Calculated properties

Task: estimate the PBEsol+U result for MnCuGdGe₂ (space group I4̄m2) (-2.4% biaxial strain in the (100) plane).
Answer: electronic DOS in a window of about ±0.2 eV centered on the Fermi energy 0.519 states/eV per atom, spin polarisation near the Fermi level -26.09 % and largest single-site spin moment (m_max) 6.955 μ_B